amorphous HfO₂ surface bearing 6.7 OH groups per nm², tetrakis(ethylmethylamido)hafnium adsorbed on a full inhibitor layer of ethanol (bound by EtOH + OH* → C2H5O* + H2O; 5.9 per nm²), 1.19 nm² cell, gas at 10 Pa; transition-state theory on optB88-vdW//r²SCAN+rVV10 (remark: not checked against measurements; crowded by its periodic images; one patch of a glass that a learned potential made; with estimated vibrations); log10 of the equilibrium fractional coverage of the molecular (non-dissociated) precursor state at 250 °C, ignoring its reactions: -5.0
methylated amorphous SiO₂ with 2.8 Si-CH₃/nm² and 1.4 OH/nm² (model of SiOCH), reaction C4H11O3Si* + H2 → Si(nBu)(OH)3 + H* at a full inhibitor layer of butyltrihydroxysilane (bound by Si(nBu)(OH)3 → SiC4H11O3* + H*; 2.8 per nm²), 1.45 nm² cell, gas at 10 Pa; transition-state theory on ωB97M-V//r²SCAN+rVV10 (remark: r2SCAN+rVV10 missed its lab check on layers' densities and losses; one patch of a glass that a learned potential made; the slab may have a lower form); Arrhenius activation energy referenced to the adsorbed state at 250 °C: 2.68 eV; log10 of the surface reaction rate constant relative to the adsorbed state, k in s⁻¹, T = 250 °C: -15.8; log10 of the back-reaction rate constant in s⁻¹ at 250 °C: 0.9; Arrhenius-form activation energy for release of the gaseous product from the surface at 250 °C: 0.88 eV; log10[k_des(product) (s⁻¹)] at 250 °C: 10.1; log10 of the reactive sticking probability at 250 °C: -28.0
clean W(110) surface, HfCl4 adsorbed on a full inhibitor layer of (tert-butyl)(dimethylamino)dimethylsilane (bound by SiMe2(tBu)(NMe2) → SiC8H20N* + ½ H2; 2.0 per nm²), 1.48 nm² cell; r²SCAN+rVV10 (remark: not checked against measurements; it binds more strongly between the inhibitors); adsorption energy for molecular (undissociated) adsorption, negative if favorable: -0.48 eV
pristine TiN(100), reaction RuO4 → RuO3* + O* at a full inhibitor layer of diethyl sulfide (bound by Et2S → C2H5S* + C2H5*; 2.2 per nm²), less one molecule per cell,, 1.78 nm² cell, gas at 10 Pa; transition-state theory on optB88-vdW//r²SCAN+rVV10 (remark: not checked against measurements; from a constrained structure, not a true saddle; no saddle was found; with estimated vibrations); log10 of the reactive sticking probability at 250 °C: 0.0
bare Ru(0001), reaction [C4H9S]* + AlH3(NMe3) → H* + [C4H9S]AlH2(NMe3)* (AlH3(NMe3) = trihydrido(trimethylamine)aluminium) at a full inhibitor layer of butanethiol (bound by BuSH → C4H9S* + ½ H2; 5.7 per nm²), less one molecule per cell,, 1.57 nm² cell, gas at 10 Pa; transition-state theory on rev-vdW-DF2//r²SCAN+rVV10 (remark: not checked against measurements; a higher saddle may lie on the way; an upper limit; with estimated vibrations); log10 of the reactive sticking probability at 250 °C: 0.0
bare Cu(111), (1-ethyl-1,4-cyclohexadiene)(ethylbenzene)ruthenium adsorbed on a full inhibitor layer of acetic acid (bound by AcOH → C2H3O2* + ½ H2; 6.7 per nm²), less one molecule per cell,, 1.48 nm² cell; r²SCAN+rVV10; closest approach of the molecule's H to any inhibitor C atom: 2.58 Å; precursor Ru height relative to the top of the undisturbed layer (highest heavy atom): 2.8 Å; Bader charge of the adsorbate: 0.02 e